1. 4H-SiC (space group P6$_3$mc, hexagonal), lanthanum at the silicon position (La$_\text{Si}$), 4H, site Si_k, charge 0, 2S = 1, n$_{def}$ = 1 × 10²⁰ cm⁻³: HSE06 (partly with r²SCAN force constants) + T-matrix and Boltzmann transport (remark: the same calculation in r2SCAN missed its lab check; leaves out scattering by the defect's spin or reorientation; from a small supercell, whose images affect the defect strongly; the force constants are rough) mean defect-induced phonon scattering rate at 2 THz 87 ns⁻¹, mean defect-induced phonon scattering rate at 3 THz 310 ns⁻¹, mean defect-induced phonon scattering rate at 4 THz 98 ns⁻¹, mean defect-induced phonon scattering rate at 6 THz 59 ns⁻¹, mean defect-induced phonon scattering rate at 8 THz 110 ns⁻¹, mean defect-induced phonon scattering rate at 12 THz 100 ns⁻¹
2. beta-Ga$_2$O$_3$ (space group C2/m, monoclinic), manganese at the gallium position (Mn$_\text{Ga}$), octahedral Ga site, neutral charge state with 4 unpaired electrons, defect concentration 1×10²⁰ cm⁻³: HSE06 (partly with r²SCAN force constants) + T-matrix and Boltzmann transport (remark: the same calculation in r2SCAN missed its lab check; leaves out scattering by the defect's spin or reorientation; the longest shear waves are probably too slow) mean defect-induced phonon scattering rate at 1 THz 0.30 ns⁻¹